First-principles data

Q: What does revPBE give for hexagonal sodium disulfide (NaS) (P63/mmc, no. 194) (remark: doubtful: it includes the strain energy of another functional's geometry)?
A: The total energy with respect to the P-62m structure is 573.0 meV atom⁻¹.